1T-CrTe2 by r2SCAN+rVV10 → shortest Cr–Te bond length 2.70 Å
calcium manganese oxide Ca4Mn2O7 (space group Cmce) by r2SCAN+U → shortest Mn–O bond length 1.83 Å, shortest Ca–O bond length 2.27 Å